First-principles data

We ran MACE-MPA-0 (machine-learned potential) on Hf2SiN4 [Fd-3m] and found that its bulk modulus K is 259 GPa.